- gaseous GeCl3, name: trichlorogermyl radical: binary-encounter-Bethe (BEB) theory on Hartree-Fock orbitals with an ωB97M-V threshold (remark: not checked against measurements) total ionization cross section at an incident electron energy of 10 eV 0.0321 Å², total ionization cross section at an incident electron energy of 12 eV 0.219 Å², total ionization cross section at an incident electron energy of 15 eV 1.27 Å², total ionization cross section at an incident electron energy of 20 eV 4.30 Å², total ionization cross section at an incident electron energy of 30 eV 8.29 Å², total ionization cross section at an incident electron energy of 50 eV 11.4 Å²
- gaseous Ge(CH2Ph)Cl3, name: (benzyl)trichlorogermane: binary-encounter-Bethe (BEB) theory on Hartree-Fock orbitals with an ωB97M-V threshold (remark: not checked against measurements) total ionization cross section at an incident electron energy of 10 eV 0.265 Å², total ionization cross section at an incident electron energy of 12 eV 0.966 Å², total ionization cross section at an incident electron energy of 15 eV 3.28 Å², total ionization cross section at an incident electron energy of 20 eV 9.02 Å², total ionization cross section at an incident electron energy of 30 eV 17.4 Å², total ionization cross section at an incident electron energy of 50 eV 24.5 Å²
- gaseous GaH2(NHtBu), name: (tert-butylamido)dihydridogallium: binary-encounter-Bethe (BEB) theory on Hartree-Fock orbitals with an ωB97M-V threshold (remark: not checked against measurements) total ionization cross section at an incident electron energy of 10 eV 0.214 Å², total ionization cross section at an incident electron energy of 12 eV 0.599 Å², total ionization cross section at an incident electron energy of 15 eV 2.01 Å², total ionization cross section at an incident electron energy of 20 eV 5.63 Å², total ionization cross section at an incident electron energy of 30 eV 11.0 Å², total ionization cross section at an incident electron energy of 50 eV 15.4 Å²
- gaseous HfCl3(SMe), name: trichloro(methanethiolato)hafnium: binary-encounter-Bethe (BEB) theory on Hartree-Fock orbitals with an ωB97M-V threshold (remark: not checked against measurements; Hartree-Fock's electronic state may differ from DFT's) total ionization cross section at an incident electron energy of 10 eV 0.0376 Å², total ionization cross section at an incident electron energy of 12 eV 0.431 Å², total ionization cross section at an incident electron energy of 15 eV 2.21 Å², total ionization cross section at an incident electron energy of 20 eV 6.84 Å², total ionization cross section at an incident electron energy of 30 eV 12.9 Å², total ionization cross section at an incident electron energy of 50 eV 17.6 Å²
- gaseous NbOF2, name: difluorooxoniobium: binary-encounter-Bethe (BEB) theory on Hartree-Fock orbitals with an ωB97M-V threshold (remark: not checked against measurements; Hartree-Fock's electronic state may differ from DFT's) total ionization cross section at an incident electron energy of 10 eV 0.0551 Å², total ionization cross section at an incident electron energy of 12 eV 0.195 Å², total ionization cross section at an incident electron energy of 15 eV 0.453 Å², total ionization cross section at an incident electron energy of 20 eV 1.45 Å², total ionization cross section at an incident electron energy of 30 eV 3.54 Å², total ionization cross section at an incident electron energy of 50 eV 5.62 Å²
- gaseous GeCl2(NEtMe), name: dichloro(ethylmethylamido)germanium: binary-encounter-Bethe (BEB) theory on Hartree-Fock orbitals with an ωB97M-V threshold (remark: not checked against measurements; its ionization threshold is unsure) total ionization cross section at an incident electron energy of 10 eV 0.219 Å², total ionization cross section at an incident electron energy of 12 eV 0.602 Å², total ionization cross section at an incident electron energy of 15 eV 2.31 Å², total ionization cross section at an incident electron energy of 20 eV 6.59 Å², total ionization cross section at an incident electron energy of 30 eV 12.8 Å², total ionization cross section at an incident electron energy of 50 eV 18.0 Å²
- gaseous SiCl2(NMe2)2, name: dichlorobis(dimethylamino)silane: binary-encounter-Bethe (BEB) theory on Hartree-Fock orbitals with an ωB97M-V threshold (remark: not checked against measurements) total ionization cross section at an incident electron energy of 10 eV 0.372 Å², total ionization cross section at an incident electron energy of 12 eV 0.998 Å², total ionization cross section at an incident electron energy of 15 eV 2.87 Å², total ionization cross section at an incident electron energy of 20 eV 8.00 Å², total ionization cross section at an incident electron energy of 30 eV 15.8 Å², total ionization cross section at an incident electron energy of 50 eV 22.4 Å²
- gaseous HSCH2CH2SH, name: 1,2-ethanedithiol: binary-encounter-Bethe (BEB) theory on Hartree-Fock orbitals with an ωB97M-V threshold (remark: not checked against measurements) total ionization cross section at an incident electron energy of 10 eV 0.135 Å², total ionization cross section at an incident electron energy of 12 eV 0.886 Å², total ionization cross section at an incident electron energy of 15 eV 2.43 Å², total ionization cross section at an incident electron energy of 20 eV 5.39 Å², total ionization cross section at an incident electron energy of 30 eV 9.44 Å², total ionization cross section at an incident electron energy of 50 eV 12.6 Å²
- gaseous CHFClI, name: chlorofluoroiodomethane: binary-encounter-Bethe (BEB) theory on Hartree-Fock orbitals with an ωB97M-V threshold (remark: not checked against measurements) total ionization cross section at an incident electron energy of 10 eV 0.0139 Å², total ionization cross section at an incident electron energy of 12 eV 0.644 Å², total ionization cross section at an incident electron energy of 15 eV 2.07 Å², total ionization cross section at an incident electron energy of 20 eV 4.41 Å², total ionization cross section at an incident electron energy of 30 eV 7.63 Å², total ionization cross section at an incident electron energy of 50 eV 10.2 Å²
- gaseous InMe2(OSiMe3), name: dimethyl(trimethylsiloxo)indium: binary-encounter-Bethe (BEB) theory on Hartree-Fock orbitals with an ωB97M-V threshold (remark: not checked against measurements) total ionization cross section at an incident electron energy of 10 eV 0.107 Å², total ionization cross section at an incident electron energy of 12 eV 0.666 Å², total ionization cross section at an incident electron energy of 15 eV 2.40 Å², total ionization cross section at an incident electron energy of 20 eV 7.73 Å², total ionization cross section at an incident electron energy of 30 eV 15.1 Å², total ionization cross section at an incident electron energy of 50 eV 21.5 Å²
- gaseous [AlMe2(OiPr)]2, name: isopropoxodimethylaluminium dimer: binary-encounter-Bethe (BEB) theory on Hartree-Fock orbitals with an ωB97M-V threshold (remark: not checked against measurements) total ionization cross section at an incident electron energy of 10 eV 0.183 Å², total ionization cross section at an incident electron energy of 12 eV 0.813 Å², total ionization cross section at an incident electron energy of 15 eV 3.29 Å², total ionization cross section at an incident electron energy of 20 eV 11.0 Å², total ionization cross section at an incident electron energy of 30 eV 22.7 Å², total ionization cross section at an incident electron energy of 50 eV 32.6 Å²
- gaseous AlMe2(OH), name: hydroxodimethylaluminium: binary-encounter-Bethe (BEB) theory on Hartree-Fock orbitals with an ωB97M-V threshold (remark: not checked against measurements) total ionization cross section at an incident electron energy of 10 eV 0.00602 Å², total ionization cross section at an incident electron energy of 12 eV 0.296 Å², total ionization cross section at an incident electron energy of 15 eV 1.10 Å², total ionization cross section at an incident electron energy of 20 eV 3.59 Å², total ionization cross section at an incident electron energy of 30 eV 7.05 Å², total ionization cross section at an incident electron energy of 50 eV 9.88 Å²